First-principles data

Crystal & Symmetry & Functional & Remark & Result \\
\hline
V2MoFe & Fm-3m, No. 225 & BLYP & doubtful & average Fermi velocity 2.159 10⁵ m/s \\
PtIrNi & P3m1, No. 156 & PBEsol+DMFT & - & largest screened d-shell local moment in the paramagnetic phase 0.336 Bohr magnetons; largest instantaneous d-shell moment m_inst 1.063 Bohr magnetons; QP mass enhancement 1.367 \\
MnFe4Pt3 & Pmm2, No. 25 & DFT-HSE06 & not the ground state; doubtful: the cell isn't fully relaxed & V/N 14 A^3/atom \\
Ni2AgAl4 & R3m & WC & - & calculated band gap 0.0 eV \\